First-principles data

Task: estimate the r2SCAN+rVV10 result for I-42d MgGeAs2(001) on Pnma YCuS2(100).
Answer: work of separation per unit area 0.880 J/m^2, shortest interatomic distance across the interface 2.42 angstrom and interfacial dipole shift -0.159 eV

Q: What does r2SCAN+rVV10 give for F-43m InAs(110) on P63mc BeO(11-20)?
A: The work of separation per unit area is 0.222 J/m^2, the shortest interatomic distance across the interface is 2.78 angstrom and the interfacial dipole shift is -0.0397 eV.

Task: estimate the r2SCAN+rVV10 result for Sc3SiTe2 [C2/m].
Answer: crystal density 4.89 g/cc, energy above the convex hull of competing phases 2 meV/atom, E_coh 4.96 eV per atom and density of states at the Fermi level 0.42 per eV per atom

Q: What does r2SCAN+rVV10 give for tetragonal MoSi2 (001) on palmierite-type Ba3V2O8 (01-12) (remark: this method failed a lab check: work of separation)?
A: The work of separation per unit area is 1.04 J/m^2.